Calculated properties

Q: What does r2SCAN give for ScOBr (P4/nmm, #129)?
A: The static dielectric constant κ is 31.

Task: estimate the r2SCAN+rVV10 result for Pb2SnF6 (Pcc2).
Answer: static dielectric constant κ 27